DFT results

molybdenum monoarsenide (space group I4_1md) by DFT-PBEsol => calculated band gap 0.00 eV
beryllium bromide (space group Ibam) by DFT-PBEsol => calculated band gap 5.16 eV
ScAl3Ga4S12 (space group R3) by DFT (LDA) => calculated band gap 1.10 eV
(11-20) ordered Ga0.5Al0.5Sb surface (space group P3m1), 11.0 Å film by PBE0@PBE => calculated band gap 2.04 eV
AlNi (space group P4/mmm) by DFT-r2SCAN => calculated band gap 0.00 eV [experimental value: AlNi (CsCl structure, Pm-3m): band gap 0 eV (metallic, no gap)]
SrFI (space group P4/nmm), sheet, 2 layers by DFT-HSE06 => calculated band gap 5.57 eV
In6Se5S (space group Cm) by DFT (LDA) => calculated band gap 0.20 eV
magnesium metasilicate (space group C2/m) by PBE0@PBE => calculated band gap 7.31 eV [experimental value: MgSiO3 (enstatite, Pbca): band gap 8.8 eV (300 K, normal-incidence specular reflectance)]
ordered Hf0.5Ti0.5O2 (space group Pmmm) by DFT-HSE06 => calculated band gap 3.32 eV [experimental value: Hf0.5Ti0.5O2 (orthorhombic, Pbcn): optical gap 3.42 eV (film, annealed, indirect allowed transition, XPS Hf:Ti 0.38:0.62, optical absorption)]
molybdenum monocarbide, (11-20) thin film, about 7 Å thick, with Ge for the outermost C by DFT-PBE => calculated band gap 0.00 eV
(001) monoclinic hafnium oxide surface (space group P2_1/c), 10.3 Å film by HSE06@PBE => calculated band gap 5.53 eV [experimental value: bulk HfO2 (monoclinic, P21/c): band gap 5.8 eV]
ordered In0.75Al0.25N (space group P3m1) by DFT-PBEsol => calculated band gap 0.22 eV